First-principles data

1. Hg4Se3S in P-43m: hybrid DFT (HSE06) (remark: doubtful: it includes the strain energy of another functional's geometry) energy of mixing from HgS and HgSe in the F-43m structure 4.775 meV/atom
2. tetragonal ordered HgSe$_{0.5}$S$_{0.5}$ in P$\bar{4}$m2, no. 115: hybrid DFT (HSE06) (remark: doubtful: it includes the strain energy of another functional's geometry) energy of mixing from HgS and HgSe in the F-43m structure 6.605 meV/atom